Computed values

IrAl(110), Al/Ir-terminated: cyclo[CCCH2CHCCCHCH]* → cyclo[CCCHCHCCCHCH]* + H* | rev-vdW-DF2 | C–H distance in the transition state, breaking bond: 1.50 angstrom | magnitude of the TS imaginary frequency with the slab atoms held fixed: 876 cm⁻¹ | total net Bader charge of the adsorbed species in the TS geometry: -1.78 e | ZPE correction to the forward barrier: -0.16 eV
the reaction C2H5* → CH3CH* + H* on Pt(111) | rev-vdW-DF2 | C–H distance in the transition state, breaking bond: 1.51 angstrom | magnitude of the TS imaginary frequency with the slab atoms held fixed: 709 cm⁻¹ | total net Bader charge of the adsorbed species in the TS geometry: 0.09 e | ZPE correction to the forward barrier: -0.14 eV
S in place of one Si atom 4.4 Å below the Si-terminated C54-TiSi2(111) surface, axes a < b < c | RPBE on rescaled rev-vdW-DF2 geometries (remark: the same calculation in rev-vdW-DF2 missed its lab check on pure metals; the clean surface is partly reconstructed) | E_f(S_Si) referenced to H2S(g) − H2(g) and solid Si: 0.59 eV
α-Al2O3 (space group R-3c), defect pair of a substitutional C impurity at the O site and a substitutional N impurity at the O site (C_O–N_O), charge state +3, C1 symmetry | PBEsol at r²SCAN's lattice | carbon–nitrogen bond distance in the defect center: 1.297 angstrom
amorphous indium-zinc oxide (1:1 In:Zn), nearest metal to an H on metal at an O vacancy holding one H (charge +1) | r2SCAN (remark: such values missed their lab check; a learned potential made the glass; some sites include a lasting rearrangement of the glass) | average absolute value of e²qQ/h (C_Q) for ⁶⁷Zn at 6 such sites occupied by zinc: 21.4 MHz | 6-site minimum of the magnitude of C_Q = eQV_zz/h for Zn-67 where the atom in question is Zn: 10.7 MHz | ⁶⁷Zn NMR quadrupolar coupling magnitude abs(C_Q), highest of 6 Zn sites: 31.6 MHz | variability (1 SD) in the magnitude of the ⁶⁷Zn QCC (C_Q) across 6 Zn-occupied sites: 7.5 MHz
gas-phase dissociative ionization e⁻ + C6H5Br → Ph + Br⁺ + 2 e⁻, parent molecule: bromobenzene | CCSD(T)//ωB97X-D3(BJ) | thermodynamic threshold (T = 0 K): 15.15 eV
gaseous TaCl2(NMe2)⁻, doublet, anion of: dichloro(dimethylamido)tantalum | ωB97X-D3(BJ) (remark: a ground state's spin is unsure) | ZPE: 2.261 eV
amorphous Si3N4 with 4.3 NH2 and 4.3 NH per nm², reaction N-H* + Hf(NMe2)4 → N-Hf(NMe2)3* + HNMe2 (Hf(NMe2)4 = tetrakis(dimethylamido)hafnium) at a full inhibitor layer of acetic acid (bound by AcOH + NH2* → C2H3O2* + NH3; 4.3 per nm²), less one molecule per cell,, 1.16 nm² cell, gas at 10 Pa | transition-state theory on ωB97M-V//r²SCAN+rVV10 (remark: not checked against measurements; its edge-sharing tetrahedra may be unusually reactive; one patch of a glass that a learned potential made; the slab has a lower form; with estimated vibrations) | log10 of the net rate per site in s⁻¹ at 150 °C, for this reaction in the absence of competing ones: -5.2 | log10 of the net rate per site in s⁻¹ at 250 °C, for this reaction in the absence of competing ones: -5.2 | log10 of the net rate per site in s⁻¹ at 350 °C, for this reaction in the absence of competing ones: -5.1
amorphous SiO2 with 4.1 OH per nm², reaction O-H* + RuCp2 → O-Ru(C5H5)* + CpH (RuCp2 = bis(cyclopentadienyl)ruthenium) at a full inhibitor layer of bis(dimethylamino)dimethylsilane (bound by SiMe2(NMe2)2 + H* → SiC4H12N* + C2H7N; 2.1 per nm²), less one molecule per cell,, 1.45 nm² cell | r²SCAN+rVV10 (remark: not checked against measurements; one patch of a glass that a learned potential made; the reference layer relaxed to a lower form; the slab has a lower form) | transition-state energy referenced to the reactants at infinite separation: 1.63 eV | activation barrier relative to the adsorbed state: 2.32 eV | change in transition-state energy due to the inhibitor (inhibited − uninhibited, most favorable site on each): 1.05 eV | ΔE_rxn (separated reactants → adsorbed products): 0.81 eV | net reaction energy with reactants and products at infinite separation: 2.06 eV
the transition state of the gas-phase abstraction WF5 + H → WF4 + HF, singlet path | ωB97X-D3(BJ) (remark: spin-contaminated) | imaginary frequency magnitude: 1797 cm⁻¹ | length of the extra tungsten-hydrogen bond connecting the two reaction partners: 2.81 angstrom | Mayer bond order of the additional W–H bond between the two reactants: 0.28 | Hirshfeld fragment charge (first reactant): -0.05 e | magnitude of the net spin population on the first reactant's atoms: 0.55
CoSi (space group P213), free-standing 0.88 nm thick (100) film, 16 atomic layers, both faces Co/Si-terminated and cut 0.87 Å above the next Co/Si layer | PBEsol on rescaled r²SCAN geometries (remark: this method missed its lab check on elements' work functions) | work function Φ: 4.64 eV
orthorhombic Lu2ReC2 (space group Pnma), r2SCAN-optimized geometry with lattice parameters b < a < c | HSE06 + Boltzmann transport with a constant relaxation time (remark: the same calculation in r2SCAN missed its lab check on Hall coefficients for a constant mean free path) | ordinary Hall coefficient R0 at 295 K in a weak field parallel to a (negative for electron-like carriers): -3.06 ×10⁻¹⁰ m³/C | low-field ordinary Hall constant at 295 K for a field applied along the b direction (positive if hole-like): 14.5 ×10⁻¹⁰ m³/C | initial slope dρ_H/dB of the ordinary Hall resistivity at 295 K for B ∥ c (negative if electron-like): -4.79 ×10⁻¹⁰ m³/C | ordinary Hall coefficient R0 in the weak-field limit at 295 K, averaged over directions (negative for electron-like carriers): 2.20 ×10⁻¹⁰ m³/C
amorphous In-Ga-Zn oxide (In:Ga:Zn = 2:1:1), O atom (bonded to 2 In, 1 Ga and 1 Zn; 3.05 Å from the defect) at interstitial H (charge +1; as a hydroxyl; nearest metals Zn at 2.2 Å, Ga at 2.4 Å, Zn at 2.4 Å, In at 2.6 Å and In at 2.8 Å) | LAK on r²SCAN geometries (remark: such values missed their lab check; a learned potential made the glass) | C_Q(¹⁷O): -2.60 MHz
clean W(110), reaction C6H6N* + H2O → aniline + OH* at a full inhibitor layer of aniline (bound by aniline → C6H6N* + ½ H2; 2.0 per nm²), 1.48 nm² supercell | r²SCAN+rVV10 (remark: this method missed its lab check on layers' densities and losses; a higher saddle may lie on the way; includes a rearrangement of the surface; the saddle covers only part of the step; the top comes before the co-reactant splits) | activation barrier relative to the adsorbed state: 0.70 eV
gas-phase ion-pair formation e⁻ + SiF3(OPh) → SiF2(OPh)⁺ + F⁻ + e⁻ | PBE0-D3(BJ)//ωB97X-D3(BJ) (remark: not checked against measurements) | thermodynamic threshold (T = 0 K): 11.48 eV
hexagonal SiC (space group P6_3mc), interstitial Si at the Si core of the basal 90° Shockley partial, 4H polytype, Burgers vector 1/3⟨1-100⟩, line along ⟨11-20⟩, glide plane (0001), core structure: glide set, with the double-period reconstruction, one defect per 12.3 Å of line | HSE06 on r²SCAN geometries (remark: not checked against measurements) | thermodynamically stable defect charge state at the core, midgap Fermi level: 1 e | ground-state charge of the defect in bulk material away from the dislocation, EF at the middle of the band gap: 2 e | charge transition level ε(+2/+1) at the dislocation core, relative to the bulk VBM: 1.29 eV | charge transition level ε(+1/0) at the dislocation core, relative to the bulk VBM: 1.97 eV | charge transition level ε(0/-1) at the dislocation core, relative to the bulk VBM: 2.56 eV | +3/+2 charge-state transition energy in the bulk crystal, away from the dislocation, referenced to the bulk valence band edge: 0.87 eV
am-InGaZnO4, Ga atom (bonded to 4 O; 3.46 Å from the defect) at an O vacancy (charge 0; the missing O was bonded to 1 In and 3 Zn; nearest metals Zn at 1.7 Å, Zn at 1.9 Å, In at 2.0 Å, Zn at 2.5 Å and Ga at 3.5 Å) | r2SCAN (remark: such values missed their lab check; a learned potential made the glass; it may ionize in a larger cell) | ⁷¹Ga QCC (C_Q): 19.7 MHz | asymmetry ηQ of the quadrupole coupling tensor: 0.57
AlCl4(ads) → AlCl3(ads) + Cl(ads) on RhAl(110) with mixed Al/Rh termination | harmonic transition-state theory on r²SCAN+rVV10//rev-vdW-DF2 (remark: the same calculation in rev-vdW-DF2 missed its lab check on barriers) | log10 of the forward rate constant in s⁻¹ at 200 °C: 6.7 | log10 of the forward rate constant in s⁻¹ at 300 °C: 7.7 | log10 of the forward rate constant in s⁻¹ at 400 °C: 8.4 | lg(k_rev/s⁻¹) at 300 °C, site-normalised, unit coverages: 3.7
single Fe atom on freestanding 1H-WSe2 monolayer with two adjacent Se column vacancies (four Se atoms missing) | HSE06+rVV10 on r²SCAN+rVV10 geometries (remark: not checked against measurements; assumes that the spin changes freely; leaving the opening costs more) | energy barrier for passing through the monolayer from the landing site: 1.62 eV
rutile GeO2 (space group P42/mnm), Ga on Ge's site, charge -1, no free-carrier scattering, 1e20 defects/cm³, averaged over directions | PBEsol (partly with r²SCAN force constants) + T-matrix and Boltzmann transport (remark: the same calculation in r2SCAN missed its lab check on dopants that give free carriers; the defect's scattering is probably a little low) | lattice thermal conductivity at 300 K with defect scattering from force-constant changes only: 43.0 W m-1 K-1
SiF* + H* → HF* + Si* step on the Si-terminated (112) facet of tetragonal WSi2 | RPBE//rev-vdW-DF2 (remark: not checked against measurements; the surface itself rearranges) | reaction energy with each species adsorbed separately: 1.35 eV
non-crystalline In–Ga–Zn oxide with [In]:[Ga]:[Zn] = 3:1:2, O atom (bonded to 2 In and 1 Zn; 2.77 Å from the defect) at an O vacancy holding one H (charge -1; as H on metal; the missing O was bonded to 3 In and 1 Zn; nearest metals Zn at 1.7 Å, In at 2.1 Å, In at 2.4 Å, In at 2.5 Å and In at 3.5 Å) | r2SCAN (remark: such values missed their lab check; a learned potential made the glass; it may ionize in a larger cell; metals trap two of the electrons, and in HSE06 such forms are almost never as stable as charge +1) | C_Q(¹⁷O): 5.72 MHz | asymmetry ηQ of the quadrupole coupling tensor: 0.83
H-adsorbed Ir(100) (θ = 3.4 H/nm², initially adsorbate-free surface), reaction 1/2 H2(g) → H(surface), 1.18 nm² surface cell | RPBE//r²SCAN+rVV10 (remark: r2SCAN+rVV10 missed its lab check) | mean ΔE_rxn from zero up to this coverage: -0.52 eV | mean energy change of the reaction on going from 0.9 nm⁻² to this coverage: -0.53 eV
O vacancy holding one H in amorphous In-Si oxide (In:Si = 5:1), In-bound H in charge state +1, bond length 1.69 Å, min. H···O separation 2.48 Å | r2SCAN (remark: a learned potential made the glass; this method's wavenumbers just missed their lab check) | highest harmonic wavenumber of H: 1932 cm⁻¹ | net charge on H by Bader partitioning: -0.31 e
isolated slab with 6 metal-atom layers built from bulk antipolar Pbca ZrO2 in the (100) orientation, indexing cell: 10.1 × 5.3 × 5.1 Å, adsorbates: none | one-shot HSE06 on r²SCAN+rVV10 orbitals and geometries (remark: this method missed its lab check; the k-mesh can miss a band edge) | ionization energy from the bulk VBM averaged over both surfaces: 8.52 eV
otherwise clean Si(001)-(2×1) with one subsurface As atom directly below the reaction site, reaction Cl* + H* → HCl(g) (recombinative desorption) at neighbouring atoms of two dimers in one row (Si-Cl and Si-H), 2.36 nm² surface cell | rev-vdW-DF2//r²SCAN+rVV10 (remark: r2SCAN+rVV10 missed its lab check on barriers; no saddle was found) | activation energy barrier (Ea): 2.61 eV
SiH2CH3 on Si-terminated h-MoSi2(10-11) | rev-vdW-DF2 (remark: some starts fell apart, so it may be short-lived) | shortest Si_ads–Si_surf distance: 2.33 angstrom | nearest-neighbour Si_ads–Mo_surf distance: 2.81 angstrom | nearest-neighbour H_ads–Mo_surf distance: 1.86 angstrom | C–H bond distance in the adsorbate: 1.10 angstrom | C–Si bond distance in the adsorbate: 1.88 angstrom | longest intra-adsorbate Si-H bond length: 1.61 angstrom
non-crystalline In–Ga–Zn oxide with [In]:[Ga]:[Zn] = 1:3:2, Ga atom (neighbours O at 1.86, 1.86 and 1.88 Å; nearest metal Zn at 3.05 Å; 1.71 Å from the defect) with the most spin in its sphere at an O vacancy (charge +1; the missing O was bonded to 1 In, 1 Ga and 1 Zn; nearest metals Ga at 1.7 Å, Zn at 2.0 Å, In at 2.5 Å, Ga at 3.1 Å and In at 3.4 Å) | HSE06 on r²SCAN geometries (remark: not checked against measurements; a learned potential made the glass; this method's Ga and In couplings were 30 to 70% too small in two measured radicals; the isotropic part lacks core polarization; this form is never the stable one in HSE06) | isotropic hyperfine coupling a_iso of gallium-69: 1539 MHz | smallest-magnitude ⁶⁹Ga A-tensor principal value: 1474 MHz | principal ⁶⁹Ga HFCC (middle in magnitude): 1475 MHz | largest-magnitude principal value of the ⁶⁹Ga hyperfine tensor: 1667 MHz
orthorhombic MoN (space group Pnma), Ni interstitial (Ni_i) | RPBE on r²SCAN geometries (remark: not checked against measurements; the perfect host can distort, which makes this less sure) | Ni defect formation energy (reference: elemental bulk Ni): 4.47 eV
the gas-phase dissociative electron attachment e⁻ + GeMe(CF3) → GeMe + CF3⁻ | B2GP-PLYP-D3(BJ)//ωB97X-D3(BJ) (remark: not checked against measurements) | thermodynamic threshold (T = 0 K): 1.10 eV
monoclinic HfO2, Ar interstitial (Ar_i) | G₀W₀@r²SCAN + r²SCAN relaxation energies (remark: the carriers may be the host's own; a lower state may be missing; the host's gap may be too narrow; the carriers probably lie mostly on the host's atoms; not converged with the cell's size; not checked against measurements) | (2+/0) transition level above the valence band: 1.67 eV | acceptor ionization energy (0/-): 5.80 eV
cubic HfN (space group Fm-3m), Zn diffusion via vacancies, substitutional on the N site, paired with V_N | r2SCAN (remark: not checked against measurements) | solute–vacancy binding enthalpy at 0 K (positive when the pair is bound): 0.21 eV